As3SbTe6 [P2_1/m], (10-3)-oriented surface / r2SCAN+rVV10 / surface energy 0.21 J m⁻²
CsO2Sc [Fd-3m] / DFT (r2SCAN) / mean atomic volume 23.0 Å^3/atom
BFeSi [Cmcm], elements: metals / DFT (r2SCAN) / ΔE for the lowest-energy site swap of two unlike atoms 0.79 eV
BNbW [Cmcm], (010)-oriented surface / DFT (r2SCAN) / surface energy 3.34 J m⁻²
AlCdCuS3 [C222] / hybrid DFT (HSE06) / mean atomic volume 20.8 Å^3/atom
CrB-type SiZr, (111)-oriented surface / DFT (r2SCAN) (remark: on (111), next to Si and Zr) / Ea(H2* dissociation, r2SCAN) 0.56 eV / r2SCAN activation energy for H2 dissociation from the gas phase 0.21 eV / energy of dissociatively adsorbed H2 with adjacent fragments, using the r²SCAN functional -0.41 eV / r²SCAN transition state energy for dissociative chemisorption of H2 0.21 eV
Pd5Al3 [Pbam] / DFT (r2SCAN) / bulk elastic modulus 175 GPa
La2P7Ru12 [P-6], interstitial He / DFT (r2SCAN) (remark: in a cell of 42 atoms) / binding energy of an extra helium atom to the host lattice -2.75 eV / volume change on inserting one He atom 5.4 Å3
Hg3In2Se6 [R3] / r2SCAN+rVV10 / Eb (hydrogenic donor) 3.8 meV / donor Bohr radius 111.9 angstrom / static relative permittivity εr screening a point charge 16.9
Ta4GeB [P4/mcc] / r2SCAN+rVV10 / E_form -0.54 eV/atom
HfLa3O [Pm-3m] / r2SCAN+rVV10 / net magnetic moment μ 0.00 μB/atom
AgGa2AsSe2 [I-4m2] / r2SCAN+rVV10 / frequency of the lowest-lying optic mode at the zone centre 33 cm⁻¹ / max. Gamma-point phonon frequency (incl. LO/TO splitting) 288 cm⁻¹
La5Se4Sn [I4/m], (100)-oriented surface / r2SCAN+rVV10 / surface energy 0.92 J m⁻²
SrCa2BN3 [P4/mmm] / DFT (r2SCAN) / particle flatness (Wulff model) 1 / largest {hkl} Wulff area fraction 71 % / surface energy weighted by Wulff facet area fractions 0.76 J m⁻² / nanoparticle formation energy (size 5 nm) -1.061 eV/atom
α-BaZn2As2 [Pnma] / DFT (r2SCAN) / bulk elastic modulus 59 GPa
Ho2V2O7 [Fd-3m] / DFT (r2SCAN) / bulk elastic modulus 217 GPa
kesterite Ag2GeS4Zn, (101)-oriented surface / r2SCAN+rVV10 / surface energy 0.56 J m⁻²
Na3OI [P63/mmc] / r2SCAN+rVV10 / E_form -1.43 eV/atom
CaLaNi2 [Amm2], (001)-oriented surface / RPBE / ΔE_ads of undissociated N2 at the RPBE level -0.61 eV
Hf2N3Ti [I4/mmm] / DFT (r2SCAN) / elongation ratio of the Wulff shape 1 / particle flatness (Wulff model) 1.25 / largest {hkl} Wulff area fraction 62 % / surface energy weighted by Wulff facet area fractions 1.477 J m⁻² / nanoparticle formation energy (size 5 nm) -1.742 eV/atom / sphericity Ψ of the equilibrium particle shape 0.80
La12Ni6O25 [C222] / DFT (r2SCAN) (remark: with most of the surface rearranged) / elongation ratio of the Wulff shape 1.06 / particle flatness (Wulff model) 1.06 / surface energy weighted by Wulff facet area fractions 1.126 J m⁻² / nanoparticle formation energy (size 5 nm) -2.803 eV/atom / sphericity Ψ of the equilibrium particle shape 0.94
CaLa8Sc7O24 [P-1], (1-10) surface / DFT (r2SCAN) / surface energy 1.13 J m⁻²
As2O3 [P2_1] / DFT (r2SCAN) / clamped-ion permittivity ε∞ computed with the r2SCAN functional 3.71
NiMnSc2O6 [P21/c], neutral Mn vacancy / r2SCAN+U / vacancy-induced change in total magnetic moment -7 μ_B